Simulation summary

* methyl-functionalized amorphous SiO2 (model of SiOCH) with 2.8 Si-CH3/nm² and 1.4 OH/nm², reaction O-H* + Ru(tmm)(CO)3 → O-Ru(CO)3(tmm·H)* (Ru(tmm)(CO)3 = tricarbonyl(trimethylenemethane)ruthenium) at a full inhibitor layer of (dimethylamino)trimethylsilane (bound by SiMe3(NMe2) + H* → SiC3H9* + C2H7N; 0.7 per nm²), 1.45 nm² supercell: r²SCAN+rVV10 (remark: one patch of a glass that a learned potential made; the slab may have a lower form) transition-state H–C distance (reacting atoms) 1.50 Å, transition-state Ru–O distance (reacting atoms) 2.28 Å, transition-state O–H distance (reacting atoms) 1.14 Å, transition-state Ru–C distance (reacting atoms) 3.34 Å